First-principles data

Calculations on the neutral H interstitial (H_i) in Ga4Te2SeS in P3m1 (relative to the pure elements, supercell of 32 atoms) with PBE+D3(BJ) yield a defect formation energy of 1.20 eV.